Computed values

Crystal  Case  Method  Remark  Result
hydrogen-free a-SiOC containing 9 at.% carbon (Si42C10O64 cell)  reaction Si-O + H2 → Si-H + H-O of one molecule with one Si-O bond, at one 1.61 Å bond picked as typical, with the attacked Si bonded to 4 O, and the leaving O to 2 Si at an angle of 121° to the bond, at the transition state  r2SCAN+rVV10  the glass is a bond-switching model; the attacked bond doesn't fully break  imag. freq. (rest of host fixed) 1069 1/cm; interatomic distance from the attacked Si center to the leaving-group O 1.78 angstrom; distance between the attacked Si and the attacking H of the molecule 1.66 angstrom; distance of the transferred hydrogen from the incoming molecule's attacking hydrogen 1.15 angstrom; O(leaving)–H(transferred) distance 1.13 angstrom
Ta2O5 in the amorphous state  reaction Ta-O + H2O → Ta-OH + H-O of one molecule with one Ta-O bond, at one 2.06 Å bond picked for a low transition state, with the attacked Ta bonded to 5 O, and the leaving O to 2 Ta at an angle of 139° to the bond, at the transition state  r2SCAN+rVV10  a learned potential made the glass; other bonds change too; the attacked bond doesn't fully break  imag. freq. (rest of host fixed) 274 1/cm; interatomic distance from the attacked Ta center to the leaving-group O 2.28 angstrom; Ta(attacked)–O(molecule) distance 2.49 angstrom; separation between the incoming molecule's O and the transferred H 1.29 angstrom; O(leaving)–H(transferred) distance 1.13 angstrom
a-SiN:H with 20 at.% H (Si44N62H26 model)  reaction Si-H + H2S → Si-SH + H2 of one molecule with one Si-H bond, at one 1.47 Å bond picked for a low transition state, with the attacked Si bonded to 1 H and 3 N, and the leaving H to 1 Si, at the transition state  r2SCAN+rVV10  the glass is a bond-switching model; other bonds change too  imag. freq. (rest of host fixed) 790 1/cm; interatomic distance from the attacked Si center to the leaving-group H 1.71 angstrom; Si(attacked)–S(molecule) distance 2.43 angstrom; separation between the incoming molecule's S and the transferred H 1.86 angstrom; distance of the transferred hydrogen atom from the leaving hydrogen atom 0.91 angstrom
OH-containing amorphous SiO2 (OH/Si molar ratio 1/6, cell composition Si36O75H6)  reaction Si-O + HF → Si-F + H-O of one molecule with one Si-O bond, at one 1.62 Å bond picked as typical, with the attacked Si bonded to 4 O, and the leaving O to 2 Si at an angle of 142° to the bond, at the transition state  r2SCAN+rVV10  the glass is a bond-switching model  imag. freq. (rest of host fixed) 174 1/cm; interatomic distance from the attacked Si center to the leaving-group O 1.75 angstrom; Si(attacked)–F(molecule) distance 2.04 angstrom; separation between the incoming molecule's F and the transferred H 1.29 angstrom; O(leaving)–H(transferred) distance 1.08 angstrom
hydrogenated amorphous silicon carbide (a-SiC:H, 42 at.% H, Si40C44H60 cell)  reaction Si-Si + H2O → Si-OH + H-Si of one molecule with one Si-Si bond, at one 2.31 Å bond picked as typical, with the attacked Si bonded to 1 H, 2 C and 1 Si, and the leaving Si to 2 C and 2 Si at angles of 103°, 113° and 114° to the bond, at the transition state  r2SCAN+rVV10  the glass is a bond-switching model; other bonds change too  imag. freq. (rest of host fixed) 1162 1/cm; Si···Si separation between the attacked centre and the departing atom 2.61 angstrom; Si(attacked)–O(molecule) distance 1.93 angstrom; separation between the incoming molecule's O and the transferred H 1.36 angstrom; Si(leaving)–H(transferred) distance 1.78 angstrom
silicon-rich hydrogenated amorphous silicon nitride (SiN:H) with 13% H (modelled as Si52N56H16)  reaction Si-H + H2O → Si-OH + H2 of one molecule with one Si-H bond, at one 1.48 Å bond picked as typical, with the attacked Si bonded to 1 H and 3 N, and the leaving H to 1 Si, at the transition state  r2SCAN+rVV10  the glass is a bond-switching model  imag. freq. (rest of host fixed) 1267 1/cm; interatomic distance from the attacked Si center to the leaving-group H 1.75 angstrom; Si(attacked)–O(molecule) distance 1.79 angstrom; separation between the incoming molecule's O and the transferred H 1.16 angstrom; distance of the transferred hydrogen atom from the leaving hydrogen atom 1.07 angstrom
amorphous phosphosilicate with a 1:8 phosphorus-to-silicon atom ratio (represented by Si32P4O74)  reaction Si-O + HCl → Si-Cl + H-O of one molecule with one Si-O bond, at one 1.61 Å bond picked as typical, with the attacked Si bonded to 4 O, and the leaving O to 2 Si at an angle of 158° to the bond, at the transition state  r2SCAN+rVV10  the glass is a bond-switching model  imag. freq. (rest of host fixed) 103 1/cm; interatomic distance from the attacked Si center to the leaving-group O 1.89 angstrom; Si(attacked)–Cl(molecule) distance 2.36 angstrom; separation between the incoming molecule's Cl and the transferred H 1.85 angstrom; O(leaving)–H(transferred) distance 1.03 angstrom
amorphous carbon-doped silicon oxide (SiCOH) with a methyl/Si molar ratio of unity (represented by Si22C22O33H66)  reaction Si-O + HF → Si-F + H-O of one molecule with one Si-O bond, at one 1.63 Å bond picked for a low product, with the attacked Si bonded to 3 O and 1 C, and the leaving O to 2 Si at an angle of 135° to the bond, at the transition state  r2SCAN+rVV10  the glass is a bond-switching model  imag. freq. (rest of host fixed) 193 1/cm; interatomic distance from the attacked Si center to the leaving-group O 1.79 angstrom; Si(attacked)–F(molecule) distance 2.01 angstrom; separation between the incoming molecule's F and the transferred H 1.37 angstrom; O(leaving)–H(transferred) distance 1.05 angstrom
Si27C18O45H54 model of organosilicate glass (SiCOH) with a methyl-to-silicon ratio of 2:3  reaction Si-O + CH3OH → Si-OCH3 + H-O of one molecule with one Si-O bond, at one 1.63 Å bond picked for a low transition state and for a low product, with the attacked Si bonded to 4 O, and the leaving O to 2 Si at an angle of 126° to the bond, at the transition state  r2SCAN+rVV10  the glass is a bond-switching model  imag. freq. (rest of host fixed) 683 1/cm; interatomic distance from the attacked Si center to the leaving-group O 1.98 angstrom; Si(attacked)–O(molecule) distance 1.79 angstrom; separation between the incoming molecule's O and the transferred H 1.14 angstrom; O(leaving)–H(transferred) distance 1.28 angstrom
amorphous SiBCN with 8% H (modelled as Si28B24N54C8H10)  reaction Si-C + H2 → Si-H + H-C of one molecule with one Si-C bond, at one 1.77 Å bond picked for a low transition state and for a low product, with the attacked Si bonded to 2 N and 1 C, and the leaving C to 1 B and 2 Si at angles of 110° and 117° to the bond, at the transition state  r2SCAN+rVV10  the glass is a bond-switching model; other bonds change too; the attacked bond doesn't fully break  imag. freq. (rest of host fixed) 1185 1/cm; interatomic distance from the attacked Si center to the leaving-group C 1.84 angstrom; distance between the attacked Si and the attacking H of the molecule 1.65 angstrom; distance of the transferred hydrogen from the incoming molecule's attacking hydrogen 1.01 angstrom; C(leaving)–H(transferred) distance 1.61 angstrom
amorphous sp²-BN  reaction B-N + NH3 → B-NH2 + H-N of one molecule with one B-N bond, at one 1.46 Å bond picked as typical, with the attacked B bonded to 3 N, and the leaving N to 3 B at angles of 106° and 128° to the bond, at the transition state  r2SCAN+rVV10  the glass is a bond-switching model; other bonds change too; the highest of 2 saddles  imag. freq. (rest of host fixed) 1501 1/cm; interatomic distance from the attacked B center to the leaving-group N 3.12 angstrom; B(attacked)–N(molecule) distance 1.45 angstrom; separation between the incoming molecule's N and the transferred H 1.45 angstrom; N(leaving)–H(transferred) distance 1.32 angstrom
amorphous Si40O70 (SiOₓ, x = 1.75)  reaction Si-Si + HF → Si-F + H-Si of one molecule with one Si-Si bond, at one 2.32 Å bond picked as typical, with the attacked Si bonded to 3 O and 1 Si, and the leaving Si to 3 O and 1 Si at angles of 104°, 114° and 115° to the bond, at the transition state  r2SCAN+rVV10  the glass is a bond-switching model; other bonds change too  imag. freq. (rest of host fixed) 930 1/cm; Si···Si separation between the attacked centre and the departing atom 2.58 angstrom; Si(attacked)–F(molecule) distance 2.01 angstrom; separation between the incoming molecule's F and the transferred H 1.23 angstrom; Si(leaving)–H(transferred) distance 1.76 angstrom